When a perovskite SrZrO$_3$ supercell of 8 formula units with 2 Sr replaced by Y and another 1 Sr removed (configuration: lowest-energy found, stress: none, space group: Pm, axes: pseudocubic (a ≤ b ≤ c)) is calculated with r2SCAN+rVV10 (remark: not checked against measurements; includes local shifts around the defects), the average Zr polar off-centering along a is 0.037 Å, the polar displacement parallel to b averaged over zirconium sites is 0.000 Å, the average polar displacement of Zr along c is 0.043 Å and the ionic dipole moment per unit volume from formal charges is 12.9 μC/cm2.
We ran ωB97M-V/SMD//B3LYP-D4 on the intermediate in the aqueous cleavage of the Si-N bond of Si(OH)3-NH2 (a cluster model of silicon nitride) by HF2⁻ (6 further explicit waters, etchant at 1 mol/L, associative path; at this point: adduct) and found that its Wiberg index of the scissile Si–N bond to the leaving group is 0.42, its intrinsic atomic orbital (IAO) charge on the Si center is 1.89 e, its leaving-nitrogen IAO charge is -0.77 e and its Si-F Wiberg bond order (new bond) is 0.49.
We ran r2SCAN meta-GGA on non-polar orthorhombic (Pbcn) HfO2 with Gd on 12.5% of the cation sites and F on 6.25% of the anion sites (stress-free, one quasi-random Hf28Gd4O60F4 cell) (remark: not checked against measurements; 4f levels left out) and found that its calculated band gap (counting any defect levels) is 5.37 eV.
When an As interstitial defect in ordered Ga$_{0.75}$Al$_{0.25}$P [P$\bar{4}$3m] (chemically ordered alloy) is calculated with r2SCAN with HSE06 band edges (remark: a lower state may be missing; such peaks were too low in GaN), the peak emission energy E$_{em}$ for hole capture at charge -1 (if radiative) is 1.08 eV.
We ran HSE06 hybrid DFT on ZrO$_2$:N,Cl in the polar Pca21 orthorhombic phase, 1.56% N and 1.56% Cl anion-site substitution (σ = 0, Zr$_{32}$O$_{62}$NCl supercell) and found that its direction-averaged clamped-strain static permittivity is 25.3, its long-axis (a) static dielectric constant, strain-clamped is 21.5, its static relative permittivity ε$_r$ along the b axis at constant strain is 26.9 and its static dielectric tensor component ε$_{33}$ at fixed strain, with 3 along the polar axis c is 27.5.
When AlH(CH$_3$)$_2$* → Al(CH$_3$)$_2$* + H* on Ir-precovered Al/Ir-terminated IrAl(110) (15.6 Ir/nm²) (A = 1.02 nm²) is calculated with rev-vdW-DF2 (remark: this method puts whole depositions too far uphill; a bond is so stretched that an adsorbate may be little more than its pieces; a pose with a barely broken bond is lower; an adsorbed state may be short-lived; it may split as it lands), the Δ$_r$E for separately adsorbed species is -0.12 eV.
When one CO2 molecule in amorphous-phase As$_2$Se$_3$ is calculated with rev-vdW-DF2 on r2SCAN+rVV10 geometries (remark: not checked against measurements; a learned potential made the glass), the E$_{sol}$ (most stable site, vs. free gas, < 0 if bound, median of 5 cells) is -0.19 eV.
When solute Mn atoms in ZrSi$_2$ [Cmcm] (chemical potentials bounded by the elemental phases or spontaneous vacancy formation, competing compounds not considered) is calculated with optB86b-vdW on r2SCAN geometries (remark: not checked against measurements), the equilibrium interstitial diffusion activation energy Q in the Zr-rich limit, measured from its lowest-energy site is 3.95 eV and the equilibrium interstitial diffusion activation energy Q in the Si-rich limit, measured from its lowest-energy site is 3.95 eV.
When the reaction Zr* + THF(g) → Zr(THF)* at a top Zr atom (originally bonded to 6 F; already out on the surface, 6.4 Å from its lattice site) on fluorinated ($\bar{1}$11) facet of m-ZrO$_2$ carrying 18.0 F per square nanometre (on a reconstructed surface, cell area 1.33 nm²) is calculated with rev-vdW-DF2//r2SCAN+rVV10 (remark: not checked against measurements; includes a rearrangement of the surface; the surface has many rebuilt forms, and lower ones may exist; the surface is metastable, as it has a lower form), the reaction energy for uptake of the ligand is -1.36 eV.
When an In atom (bonded to 5 O at 2.08 to 2.23 Å) in a-In-Zn-O (cation ratio In:Zn = 2:1) (defect-free, melt-quenched sample 8) is calculated with r2SCAN with semicore states (remark: such values missed their lab check, which had only other elements; a learned potential made the glass), the ¹¹⁵In quadrupole coupling C_Q (eQV_zz/h) is -168 MHz.
We ran HSE06 hybrid DFT on m-HfO$_2$ (space group P21/c) with La on 12.5% of the cations and 3.12% of the O sites vacant for charge compensation, dopants filling successive adjacent cation planes perpendicular to the polar phase's a axis (σ = 0, Hf$_{28}$La$_4$O$_{62}$ supercell) and found that its direction-averaged clamped-strain static permittivity is 19.0, its lowest principal static dielectric constant at constant strain is 15.7, its intermediate principal component of the static permittivity tensor (clamped) is 19.6 and its largest principal static relative permittivity ε^S is 21.9.
When an O vacancy holding one H in amorphous In-La oxide (In:La = 5:1) (Fermi level at the conduction band minimum, against ½O2 and ½H2) is calculated with HSE06 (relaxed in HSE06) (remark: a learned potential made the glass; not checked against measurements; some of its traps are shallow in r2SCAN, and may ionise in a larger cell), the SD of E$_{form}$ over sites (charge state -1) is 0.66 eV.
We ran r2SCAN with semicore states on an In atom (bonded to 6 O at 2.06 to 2.53 Å) in amorphous In-Ga oxide (In:Ga = 2:1) (defect-free, quenched sample 3) (remark: such values missed their lab check, which had only other elements; a learned potential made the glass; the sign means little, as η is near 1) and found that its ¹¹⁵In quadrupole coupling C_Q (eQV_zz/h) is 195 MHz.
When a regular Ga-O bond near the interface of amorphous SiO$_2$ on β-Ga$_2$O$_3$($\bar{2}$01) (0.0 Å into the β-Ga2O3 from interface 1, total charge 0, reaction: Ga-O + HF → Ga-F + H-O) is calculated with r2SCAN+rVV10 (remark: one path at one site in one model; a route with other bond changes is lower; may include a change elsewhere in the stack; not checked against measurements), the E$_{TS}$ − E$_{IS}$ is 1.07 eV and the activation energy for the reverse reaction, E$_a$,r is 0.96 eV.
We ran r2SCAN meta-GGA on oxygen interstitial (O_i) in a-In-Ga-Zn-O with In:Ga:Zn = 2:1:1 (charge -2, as an oxide ion, with O bonded to Ga at 1.86 Å, Zn at 2.04 Å, In at 2.15 Å, Zn at 2.28 Å) (remark: a learned potential made the glass) and found that its maximum harmonic wavenumber ν̃_max of the defect atoms, host held fixed is 578 1/cm and its QTAIM charge of that O atom is -1.29 e.
We ran DD-RSH-CAM on a Pd-on-Al substitution in normal spinel MgAl$_2$O$_4$ and found that its nearest-neighbour distance d$_{NN}$ of Pd (neighbour: O), charge +1 is 1.96 Å, its palladium displacement from the lattice site in the +1 charge state is 0.00 Å, its nearest-neighbour distance d$_{NN}$ of Pd (neighbour: O), charge 0 is 2.00 Å, its palladium displacement from the lattice site in the 0 charge state is 0.00 Å, its nearest-neighbour distance d$_{NN}$ of Pd (neighbour: O), charge -1 is 2.16 Å and its palladium displacement from the lattice site in the -1 charge state is 0.00 Å.